Calculated properties

Calculations on the (10-10) surface of ZrTi2N3 in P-3m1 (5.3 Å film) with GGA-PBE yield a work function of 4.05 eV.
Calculations on In in P63/mmc with GGA-PBEsol (remark: doubtful) yield a ⟨vF⟩ of 9.529 10⁵ m/s.
With GGA-PBE, we obtain for a (110) surface slab of Nb (roughly 9 Å in thickness, outermost Nb sites occupied by Ti) a ⟨dNN⟩ of 2.728 Å, a vertical distance between the top and bottom atoms of 6.712 Å and a distance from a substituent to the closest unsubstituted atom of the slab of 2.728 Å.
Calculations on a H(i)⁰ center in MgSiAs2O8 in Amm2, #38 (cell size N_atoms = 24) with optB88-vdW yield a total magnetic moment per cell of 1 μ_B and a maximum spin magnetic moment on a single atom of 0.209 μ_B.
With r²SCAN, we obtain for the (001) surface plane of stolzite (PbWO4) (6.0-Å-thick slab) an electron affinity χ of 3.54 eV.
Calculations on AuIn4(001) in Ccce, #68 (9.6-Å-thick slab) with GGA-PBEsol yield a work function of 3.90 eV.
Calculations on the (110) surface of VCo2Si in Fm-3m (6.0 Å film) with GGA-PBE yield a maximum spin magnetic moment on a single atom of 0.403 μ_B.
With PBE+D3(BJ), we obtain for a sheet of Ge5SiP6 in Cm (1 layer) a ⟨dNN⟩ of 2.334 Å, a vertical distance between the top and bottom atoms of 4.888 Å, an a of 3.608 Å and a b-axis lattice constant of 21.10 Å.
Calculations on Rb2ZnNiCl6 in P-3m1, #164 with MACE-MPA-0+D3(BJ) (machine-learned potential) yield an average volume per atom of 25.3 Å³/atom.
When CaPd2 (Fd-3m) is measured, a = 7.652 Å (C15). With GGA-PBE, we obtain for C15 CaPd2 in Fd-3m an a of 7.741 Å.
With GGA-PBE, we obtain for Mo3Ge2Si4(001) in C2/m, #12 (18.6-Å-thick slab) a DOS near EF (about ±0.2 eV) of 0.346 states/eV per atom.
Calculations on a Ta(W) center in W2Mo in I4/mmm, #139 (1/18 substitution) with GGA-PBEsol yield a DOS near EF (about ±0.4 eV) of 0.539 states/eV per atom.
With GGA-PBE, we obtain for a V(Se)⁰ center (next to 3 Bi and 3 In) in a sheet of BiInSe3 (cell size N_atoms = 35) (remark: doubtful) an ionization potential of 5.15 eV.
Calculations on TaAsP in Cm with PET-MAD-S 1.6 (machine-learned potential) yield an E_form of -0.62 eV per atom.
With r²SCAN, we obtain for Au3NbSe4 in P-43m a bulk elastic modulus of 34 GPa.
With HSE06@PBE, we obtain for a 2D sheet of In2SeS in R3m, #160 (2-layer stack) (remark: doubtful) an electron affinity χ of 4.66 eV.
Calculations on Hf4CN3 in Cmmm, #65 with r²SCAN yield an a of 6.434 Å, a b-axis lattice constant of 9.085 Å and a c-axis length of 3.210 Å.
Calculations on the (100) surface of Ga2Al3PAs4 in I-4m2 (8.0 Å film) with GGA-PBE yield an electron affinity χ of 4.03 eV.
In experiments on Mg0.5Zn0.5O (alloy), the band gap is 4.5 eV (film, metastable solid solution). Calculations on MgZnO2 in Amm2, #38 ((10-10) biaxial strain, ε∥ = -0.5%) with GGA-PBE yield a theoretical max. energy gap near EF of 1.300 eV and a theoretical highest occupied to lowest unoccupied eigenvalue gap of 1.300 eV.
As measured, bulk CuInS2 (chalcopyrite, I-42d) has a band gap of 1.53 eV (300 K). Calculations on chalcopyrite CuInS2(110) (9.9-Å-thick slab) with PBE+D3 yield a theoretical electronic band gap of 0.61 eV.
Calculations on the (10-10) surface of HfTaC2 in R-3m (5.6 Å film) with GGA-PBE yield a work function of 4.19 eV.
With r²SCAN, we obtain for a Ca(Y) center in L12 YAl3 (Ca doping level: 12.5%) a DOS near EF (about ±0.4 eV) of 0.286 states/eV per atom.
Calculations on a neutral Se-on-S antisite in a sheet of TaNbS2Se2 (36-atom cell) with GGA-PBEsol yield a vertical distance between the top and bottom atoms of 3.429 Å, an average outward displacement of the defect's nearest neighbors of -0.008 Å and a largest host-atom relaxation distance of 0.050 Å.
With GGA-PBE, we obtain for a V(Te)⁰ center in a sheet of SiTe2 (supercell size: 36 atoms, chemical potential limit: Te-rich) (remark: doubtful) an E_f of 0.22 eV.